Calculated properties

1. cubic AlSb (111) surface (F-43m, No. 216), 21.4 Å slab, relaxed in the 1×1 cell, cut between atomic planes 2.67 Å apart, with Al outermost on one side and Sb on the other, on the side cut with Sb outermost, for the outermost Sb atom: r2SCAN (remark: the clean faces are a reconstruction, which may need heat to form; may depend on the slab's thickness) atomic displacement along the outward surface normal from the bulk-truncated position -0.07 Å, in-plane displacement from the bulk position 0.00 Å, partial charge from Bader analysis -1.38 e, minimum Sb-Al distance 2.642 Å, local magnetic moment 0.24 μB
2. Ni (Fm-3m), open step along [11-2] on the (111) surface, unreconstructed, one layer high, from the vicinal (132) surface with terraces 4.9 Å wide, for the Ni atom with 8 neighbours within 2.94 Å: PBEsol outward relaxation perpendicular to the vicinal surface relative to the bulk-terminated position -0.08 Å, average change from bulk in the lengths of bonds to neighboring atoms -1.3 %, ε_d − E_F (occupied states only) -1.78 eV, local magnetic moment 0.73 μB
3. cubic W (Im-3m, No. 229), kink in the [1-11]-directed step bounding the (110) terrace, unreconstructed, from the vicinal (11 7 -2) surface with kinks 7.3 Å apart and terraces 8.7 Å wide, for the W atom with 11 neighbours within 3.28 Å: PBEsol outward relaxation perpendicular to the vicinal surface relative to the bulk-terminated position -0.01 Å, average change from bulk in the lengths of bonds to neighboring atoms -0.5 %, ε_d − E_F (occupied states only) -2.40 eV
4. cubic PbS (111) surface (Fm-3m, No. 225), 17.3 Å slab, relaxed in the 1×1 cell, cut between atomic planes 1.73 Å apart, with Pb outermost on one side and S on the other, on the side cut with Pb outermost, for the S atom 1.34 Å below the outermost atom: r2SCAN (remark: may depend on the slab's thickness) atomic displacement along the outward surface normal from the bulk-truncated position 0.68 Å, in-plane displacement from the bulk position 0.00 Å, partial charge from Bader analysis -0.98 e, minimum S-Pb distance 2.785 Å, local magnetic moment 0.00 μB
5. cubic Pt (Fm-3m, No. 225), kink in the close-packed A ledge with a square microfacet on the (111) surface plane, unreconstructed, from the vicinal (659) surface with kinks 9.7 Å apart and terraces 9.1 Å wide, for the Pt atom with 8 neighbours within 3.32 Å: PBEsol outward relaxation perpendicular to the vicinal surface relative to the bulk-terminated position -0.13 Å, average change from bulk in the lengths of bonds to neighboring atoms -1.1 %, ε_d − E_F (occupied states only) -2.69 eV
6. trigonal SiO2 (11-20) surface (P3_121, No. 152), α-quartz structure, 17.2 Å slab, relaxed in the 1×1 cell, a corrugated cut whose sides interlock by 1.41 Å, with O outermost on both sides, on one of the slab's two faces, for the O atom 1.34 Å below the outermost atom: r2SCAN (remark: may depend on the slab's thickness; the slab may have begun to change phase, so it may depend on the thickness; the clean faces are a reconstruction, which may need heat to form) atomic displacement along the outward surface normal from the bulk-truncated position -0.11 Å, in-plane displacement from the bulk position 0.37 Å, partial charge from Bader analysis -1.62 e, minimum O-Si distance 1.632 Å
7. hexagonal Re (0001) surface (P6_3/mmc, No. 194), 17.8 Å slab, relaxed in the 1×1 cell, cut between atomic planes 2.23 Å apart, for the Re atom 2.09 Å below the outermost atom: r2SCAN (remark: in r2SCAN the structure is unstable, or nearly so, even before it's strained; may depend on the slab's thickness) atomic displacement along the outward surface normal from the bulk-truncated position 0.03 Å, in-plane displacement from the bulk position 0.00 Å, partial charge from Bader analysis 0.07 e, shortest Re-Re interatomic distance 2.624 Å
8. LiF (Fm-3m), (210) surface, 16.1 Å slab, relaxed in the 1×1 cell, cut between atomic planes 0.89 Å apart, with Li and F outermost on both sides, for the Li atom 1.67 Å below the outermost atom: r2SCAN atomic displacement along the outward surface normal from the bulk-truncated position 0.12 Å, in-plane displacement from the bulk position 0.01 Å, partial charge from Bader analysis 0.91 e, minimum Li-F distance 1.909 Å
9. orthorhombic NiSi (110) surface (Pnma, No. 62), MnP-type structure, axes b < a < c, 16.8 Å slab, relaxed in the 1×1 cell, a corrugated cut whose sides interlock by 0.40 Å, with Si outermost on both sides, for the Ni atom 0.41 Å below the outermost atom: r2SCAN atomic displacement along the outward surface normal from the bulk-truncated position -0.23 Å, in-plane displacement from the bulk position 0.24 Å, partial charge from Bader analysis -0.55 e, minimum Ni-Si distance 2.185 Å
10. hexagonal IrAl3 (01-12) surface (P6_3/mmc, No. 194), Na3As-type structure, 16.0 Å slab, relaxed in the 1×1 cell, cut between atomic planes 0.89 Å apart, with Ir and Al outermost on both sides, for the outermost Al atom: r2SCAN atomic displacement along the outward surface normal from the bulk-truncated position -0.14 Å, in-plane displacement from the bulk position 0.40 Å, partial charge from Bader analysis 1.51 e, minimum Al-Ir distance 2.615 Å
11. TiSi2 (Cmcm), (011) surface, C49 structure, axes a < c < b, 15.5 Å slab, relaxed in the 1×1 cell, a corrugated cut whose sides interlock by 0.40 Å, with Si outermost on both sides, for the outermost Si atom: r2SCAN atomic displacement along the outward surface normal from the bulk-truncated position 0.00 Å, in-plane displacement from the bulk position 0.27 Å, partial charge from Bader analysis -0.65 e, shortest Si-Si interatomic distance 2.319 Å
12. hexagonal MoP (10-11) surface (P-6m2, No. 187), WC-type structure, 16.8 Å slab, relaxed in the 1×1 cell, cut between atomic planes 1.75 Å apart, with Mo outermost on one side and P on the other, on the side cut with Mo outermost, for the Mo atom 2.47 Å below the outermost atom: r2SCAN (remark: r2SCAN probably overstates the clean faces' magnetism) atomic displacement along the outward surface normal from the bulk-truncated position -0.11 Å, in-plane displacement from the bulk position 0.09 Å, partial charge from Bader analysis 0.71 e, minimum Mo-P distance 2.377 Å, local magnetic moment 0.07 μB